| Formula | Symmetry | Method | Result |
|---|---|---|---|
| tetragonal BaAu₂O₄ (112)/cubic CdTe (110) interface | - | r2SCAN+rVV10 with HSE06 band edges | valence band offset ΔE_v (positive if lower in the substrate) -1.74 eV; conduction band offset ΔE_c (positive if lower in the substrate) -0.0241 eV |
| Mn2FeB2 | Cmmm | r2SCAN | E_f -0.27 eV atom⁻¹ |
| P4mm BaTiO3(100) on I4mm Pb2ZrTiO6(110) [perovskite (100)] | - | r2SCAN+rVV10 with HSE06 band edges | valence band offset ΔE_v (positive if lower in the substrate) -0.565 eV |
| hexagonal intermetallic Hf₅AlSn₃ | P6₃/mcm | r2SCAN | B_0 121 GPa |
| cubic BaF₂ (110)/rhombohedral AgScO₂ (011̄2) interface | - | r2SCAN+rVV10 with HSE06 band edges | valence band offset ΔE_v (positive if lower in the substrate) -4.13 eV; conduction band offset ΔE_c (positive if lower in the substrate) 1.19 eV |
| tetragonal Cd₂Ba₃Sb₂F₄ | I4/mmm | r2SCAN+rVV10 | atomic volume 23.9 Å3/atom |
| hexagonal Ru (101̄1) deposited on cubic C (110), fit 2 | - | r2SCAN+rVV10 | minimum interfacial distance 2.00 angstrom |
| PbTiO₃/CaSn₀.₇₅Hf₀.₂₅O₃ (substrate: GdScO₃(001)) | - | a dielectric-dependent hybrid+SOC | valence band offset ΔE_v (positive if lower in the second layer) 1.83 eV; calculated bandgap of the first layer 2.42 eV; calculated bandgap of the second layer 5.70 eV |